| Formula | Case | Theory | Remark | Lower limit of log10 of the uptake rate on Mo(110) over that on Al2O3 (350 °C) | Upper limit of log10 of the uptake rate on Mo(110) over that on Al2O3 (350 °C) |
|---|---|---|---|---|---|
| bare Mo(110) vs. a-Al2O3 (7.2 OH/nm²) | initial uptake of trimethylgallium after the inhibitor aniline (100 Pa; a layer with a one-molecule gap in each cell wherever it stays), gas-phase precursor at a pressure of 10 Pa | transition-state theory on rev-vdW-DF2//r²SCAN+rVV10 (no better than guessing on published processes) | this method missed its lab check on sticking probabilities; first steps on ideal surfaces, not a film's selectivity; one patch of a glass that a learned potential made; the limits are for a further step that takes 1 s or no time; the slab has a lower form; this approach missed its lab check on selectivity; uptake on Mo(110) may be too high | -1.0 | 0.3 |